DFT results

With HSE06+BSE, we obtain for Li₃GaP₂O₈ (#12) an index of refraction n at a wavelength of 589 nm accounting for electron-hole attraction of 1.746.
Calculations on zinc-blende BP (F-43m) (-1.2% biaxial strain in the (111) plane) with G0W0+BSE yield an index of refraction n at a wavelength of 589 nm accounting for electron-hole attraction of 3.209. In experiments on unstrained BP (F-43m), the refractive index is 3.1 (at 589 nm).
With HSE06+BSE, we obtain for Ba₂SiO₄ (barium orthosilicate) (#139) an index of refraction n at a wavelength of 589 nm accounting for electron-hole attraction of 2.047. In experiments on Ba2SiO4 (Pnma), the refractive index is 1.83 (at 589 nm, greatest principal value).
Calculations on ordered Ga₀.₂₅Al₀.₇₅N (#115) ((001)-plane biaxial strain: -1.2%) with HSE06+BSE yield an index of refraction n at a wavelength of 589 nm accounting for electron-hole attraction of 2.254.